Formula, Case, Functional, Remark, Result
gas-phase reaction TaH2 → TaH + H, -, PBE0-D3(BJ), not checked against measurements; spin-orbit coupling is treated only roughly; a ground state's spin is unsure, reaction enthalpy for bond cleavage at 298 K 308.9 kJ mol⁻¹; molar reaction entropy Δ_rS_m at 298 K and 1 bar 87 J/(mol K)
gas-phase reaction WF5Br → WF5 + Br, -, r²SCAN-D4//PBE0-D3(BJ), -, reaction enthalpy for bond cleavage at 298 K 289.7 kJ mol⁻¹
gas-phase reaction IrCp(C4H6) → IrCp + butadiene, C4H6: butadiene, ωB97M-V//PBE0-D3(BJ), not checked against measurements, "reaction enthalpy for bond cleavage at 298 K 450.8 kJ mol⁻¹; free energy change ΔG for the reaction at 298 K, 1 bar 388 kJ mol⁻¹; free energy change ΔG for the reaction at 500 K, 1 bar 344 kJ mol⁻¹; free energy change ΔG for the reaction at 700 K, 1 bar 302 kJ mol⁻¹"
gas-phase reaction BaEt2 → BaEt + Et, -, r²SCAN-D4//PBE0-D3(BJ), not checked against measurements, reaction enthalpy for bond cleavage at 298 K 166.9 kJ mol⁻¹
gas-phase reaction YBr3 → YBr2 + Br, -, ωB97M(2)//PBE0-D3(BJ), not checked against measurements, reaction enthalpy for bond cleavage at 298 K 445.0 kJ mol⁻¹
gas-phase reaction BiI → Bi + I, -, ωB97M-V//PBE0-D3(BJ), not checked against measurements; spin-orbit coupling is treated only roughly, "reaction enthalpy for bond cleavage at 298 K 189.8 kJ mol⁻¹; free energy change ΔG for the reaction at 298 K, 1 bar 162 kJ mol⁻¹; free energy change ΔG for the reaction at 500 K, 1 bar 142 kJ mol⁻¹; free energy change ΔG for the reaction at 700 K, 1 bar 123 kJ mol⁻¹"
the gas-phase reaction Zn(CF3)2 → Zn(CF3) + CF3, -, ωB97M-V//PBE0-D3(BJ), this method missed its lab check, "reaction enthalpy for bond cleavage at 298 K 300.5 kJ mol⁻¹; free energy change ΔG for the reaction at 298 K, 1 bar 248 kJ mol⁻¹; free energy change ΔG for the reaction at 500 K, 1 bar 210 kJ mol⁻¹; free energy change ΔG for the reaction at 700 K, 1 bar 172 kJ mol⁻¹"
gas-phase reaction ScCp2(vinyl) → ScCp2 + vinyl, -, ωB97M(2)//PBE0-D3(BJ), not checked against measurements, reaction enthalpy for bond cleavage at 298 K 313.0 kJ mol⁻¹